* Li2US3 (No. 12): DFT-r2SCAN elastic stiffness C46 -4.7 GPa